Task: estimate the DFT-r2SCAN result for the La-Pd-Al compound LaPd$_6$Al (space group No. 123).
Answer: resistivity × MFP, worst axis 24.8 ×10⁻¹⁶ Ω m²

Q: What does DFT-r2SCAN give for PtGaF6 (space group P-1)?
A: The average atomic basin volume of platinum from Bader analysis is 14.5 Å^3, the average atomic basin volume of gallium from Bader analysis is 6.5 Å^3 and the average atomic basin volume of fluorine from Bader analysis is 12.9 Å^3.

Task: estimate the DFT-r2SCAN result for hexagonal Laves phase Os$_2$Y.
Answer: ε$_2$^inter(0.5 eV) 74, ε$_2$^inter(0.75 eV) 61, ε$_2$^inter(1 eV) 47, ε$_2$^inter(1.25 eV) 35, ε$_2$^inter(1.5 eV) 38 and ε$_2$^inter(2 eV) 35

Task: estimate the r²SCAN+U shifted to the HSE06 gap result for MnO(PO4) (space group C2/c).
Answer: theoretical absorption onset relative to the band gap 0.07 eV, lowest photon energy with direct absorption coefficient α$_{dir}$ ≥ 10 μm⁻¹ 3.45 eV, α at 589 nm (direct transitions only) 0.00 per μm and ideal PCE at 0.5 μm absorber thickness (direct transitions only) 16.1 %

Task: estimate the r²SCAN shifted to the HSE06 gap + SOC result for K$_2$PbSnBr$_6$ (potassium lead tin bromide) (space group No. 146).
Answer: theoretical absorption onset relative to the band gap 0.07 eV, lowest photon energy with direct absorption coefficient α$_{dir}$ ≥ 10 μm⁻¹ 2.69 eV, α at 589 nm (direct transitions only) 2.2 per μm and ideal PCE at 0.5 μm absorber thickness (direct transitions only) 22.4 %

Q: What does r²SCAN+rVV10 give for C$_{16}$H$_{20}$N$_2$O (space group No. 5)?
A: The electron occupation of the 2p subshell per nitrogen atom is 3.6 and the occupied N 2p band center relative to the valence band maximum is -5.80 eV.

Task: estimate the DFT-r2SCAN result for V$_2$Rh$_5$Ge (vanadium rhodium germanide) (space group No. 55).
Answer: maximum sphere-projected spin moment 1.17 μB and ΔE (lowest non-altermagnetic order minus lowest altermagnetic order) -56 meV per magnetic atom

Q: What does DFT-r2SCAN give for the Zr-Fe-Ir-Zn compound ZrFeIr$_4$Zn$_2$ (space group No. 123)?
A: The μ_Zr is -0.06 μB, the μ_Fe is 3.40 μB and the μ_Ir is 0.27 μB.